When the (100) surface of ZrTiSi2 [Pmn21] (3.7 Å film) is calculated with GGA-PBE (remark: doubtful: it includes the strain energy of another functional's geometry), the surface energy σ is 1.96 J m-2.

When the PbWS4(001) surface [I4_1/a, #88] (15.5 Å film) is calculated with GGA-PBEsol, the surface energy σ is 0.12 J m-2.

We ran GGA-PBE on the HfPtGe2(100) surface [Pmn2_1, #31] (5.8 Å film) and found that its surface energy σ is 1.27 J m-2.

We ran PET-OMAD-S (machine-learned potential) on the Ta2NbC3(001) surface [Immm, #71] (4.8 Å film) and found that its surface energy σ is 3.64 J m-2.